DFT results

hexagonal Sn3Ba in P63/mmc, (0001) surface plane, d_slab = 8.1 Å by PBEsol (remark: doubtful) -> electronic density of states near the Fermi level (within about 0.2 eV) 0.588 states/eV per atom
CoC2N2S2 in C2/m by LDA -> formation energy per atom 0.06 eV per atom [measured: formation enthalpy = 0.15 eV/atom (298 K, thiocyanate)]
rhombohedral GaScMgO4 in R3m, (11-20) surface plane, d_slab = 6.7 Å by SevenNet-0 (machine-learned potential) -> surface energy γ 1.13 J/m²
orthorhombic TiSe in Pnma, (001) surface plane, d_slab = 9.3 Å by LDA -> electron work function 4.18 eV